Computed values

When an inhibitor layer of aniline (bound by aniline + OH* → C6H6N* + H2O) on amorphous InGaZnO4 with 6.9 OH per nm² (1.16 nm² cell) is calculated with HSE06-D3(BJ)//r2SCAN+rVV10 (remark: r2SCAN+rVV10 missed its lab check on layers' densities and losses; one patch of a glass that a learned potential made; sensitive to the site; the slab has a lower form), the reaction energy per added molecule (from 0 to 0.9 per nm²) is -0.46 eV, the reaction energy per added molecule (from 0.9 to 1.7 per nm²) is -0.27 eV, the reaction energy per added molecule (from 1.7 to 2.6 per nm²) is -0.27 eV, the reaction energy per added molecule (from 2.6 to 3.4 per nm²) is -0.10 eV, the reaction energy per added molecule (from 3.4 to 4.3 per nm²) is 0.17 eV and the reaction energy per added molecule (from 4.3 to 5.2 per nm²) is 0.64 eV.
We ran r2SCAN-D4/SMD//B3LYP-D4 on hydrolytic cleavage of the silicon–oxygen bond of the SiO2 model compound Si(OH)2F-OSiH3 by H3O⁺ in aqueous acid (3 further explicit waters, etchant at 1 mol/L, associative path) (remark: this method missed its lab check; in ωB97M-V/SMD it lies below a neighboring minimum, so is no barrier from that side; probably too high, as the hydronium must stay beside the bond) and found that its Gibbs energy of the first transition state relative to the separated reactants (Si-O forms, 25 °C) is 57.9 kJ/mol.
When the aqueous conversion of [BiF3(H2O)2] (distorted square pyramidal, singlet) to [BiF3] (trigonal pyramidal, singlet) (balanced by liquid water) is calculated with PBE0-D3(BJ)/SMD//B3LYP-D4 with no outer waters (remark: not checked against measurements), the standard Gibbs energy change at 25 °C is -1.2 kJ/mol.
We ran r2SCAN+rVV10 on trisilylamine adsorbed on bare α-Al2O3(0001) (coverage 0.73 per nm², intact) (remark: at best metastable, as a reacted form is lower in r2SCAN+rVV10) and found that its deformation energy of the surface is 1.72 eV, its deformation energy of the adsorbate is 3.89 eV, its interaction energy of the deformed adsorbate and surface is -7.65 eV and its nonlocal dispersion term of the adsorption energy is -0.47 eV.
We ran rev-vdW-DF2//r2SCAN+rVV10 on the reaction HfCl4 → HfCl3* + Cl* at a full inhibitor layer of trichloro(propyl)silane (bound by Si(nPr)Cl3 → SiC3H7Cl* + 2 Cl*; 1.3 per nm²), less one molecule per cell, on bare (0001) face of ruthenium (1.57 nm² cell) (remark: not checked against measurements; the inhibitors move aside, over an unknown barrier) and found that its reaction energy (from the separated reactants to the adsorbed products) is -2.48 eV.
We ran transition-state theory on ωB97M-V//r2SCAN+rVV10 on the etch step (*O)Si(CH3)3 + HBr(g) → (*O)SiBr(CH3)2 + CH4(g) (HBr replacing CH3) on methyl-capped low-cristobalite SiO2(101) with 2.4 trimethylsiloxyl groups and 2.4 OH per nm² (1.63 nm² cell) (remark: r2SCAN+rVV10 missed its lab check on barriers) and found that its log10 of the rate of crossing the barrier in s⁻¹ (from the gas at 1 Torr, per free site, 25 °C) is -18.1, its log10 of the rate of crossing the barrier in s⁻¹ (from the gas at 1 Torr, per free site, 250 °C) is -9.3, its log10 of the rate of crossing the barrier in s⁻¹ (from the gas at 1 Torr, per free site, 600 °C) is -4.5, its log10 of the rate constant of crossing the barrier in s⁻¹ (from the adsorbed state, 25 °C) is -13.0, its log10 of the rate constant of crossing the barrier in s⁻¹ (from the adsorbed state, 250 °C) is -2.1 and its log10 of the rate constant of crossing the barrier in s⁻¹ (from the adsorbed state, 600 °C) is 3.7.
We ran B3LYP-D4/C-PCM on the second transition state in the aqueous cleavage of the Al-O bond of Al(OH)2(H2O)-OSi(OH)3 (a cluster model of a silicate of Al) by F⁻ (3 further explicit waters, etchant at 1 mol/L, a path on which the metal first binds the new group; at this point: 2 H transfers) and found that its Al-O distance (bond to the leaving group) is 1.957 Å and its magnitude of the imaginary frequency is 220 cm-1.
When interstitial oxygen in the asymmetric Σ75 52.2° grain boundary (3 -4 0)/(2 -11 10) of body-centred cubic molybdenum (site ranked 88 of 142 from the most stable by a learned potential, 0.67 solute atoms per nm²) is calculated with RPBE (remark: not checked against measurements), the segregation energy from its most stable site in bulk Mo (negative if bound) is -0.93 eV.
We ran DFT (r2SCAN) on the P21/c monoclinic phase of ZrO2 with Al dopants on 3.12% of cation sites and Ta co-dopants on 3.12% (stress-free, one quasi-random Zr30AlTaO64 cell) (remark: not checked against measurements) and found that its energy relative to the polar Pca21 phase is -52.1 meV per formula unit.
When the surface vacancy on fcc Ir(100) (in a larger cell of 175 sites, ideal cut) is calculated with RPBE (remark: the same calculation in r2SCAN missed its lab check on pure metals' adatoms), the migration barrier is 1.27 eV.
When the vapor-phase conversion of Ir(acac)(CO)2 into Ir(SiH3)2(acac)(CO)2 by oxidative addition of Si2H6 (acac: acetylacetonate) is calculated with ωB97X-D3(BJ), the Si-Si distance (broken bond, in the product) is 3.14 Å, the Si-Si Mayer bond order (broken bond, in the product) is 0.13, the Ir-Si distance (shorter new bond in the product) is 2.36 Å, the Ir-Si Mayer bond order (shorter new bond in the product) is 0.88, the Ir-Si distance (longer new bond in the product) is 2.40 Å and the Ir-Si Mayer bond order (longer new bond in the product) is 0.82.
When MoO2Cl2 adsorbed on clean CoSi2(111) surface with Si-Co-Si trilayer termination (1.10 nm² cell, gas at 10 Pa) is calculated with transition-state theory on r2SCAN+rVV10 (remark: not checked against measurements; the adsorbed molecule has a nearly broken bond), the log10 of the equilibrium fractional coverage by the intact molecule, ignoring reactions (250 °C) is 0.0.